First-principles data

Within GGA-PBEsol, the (001) surface of C49 TiSi2 in Cmcm (5.3 Å film) is found to have an average nearest-neighbor distance of 2.475 angstrom, a slab thickness d between the centres of the outermost atoms of 3.744 angstrom and a minimum interatomic distance of 2.372 angstrom.

Within WC, the rock-salt magnesium oxide (001) surface (4.2 Å thick) is found to have a VBM depth below vacuum of 5.27 eV. In experiments on MgO (Fm-3m), the ionisation energy is 6.7 eV (MIES).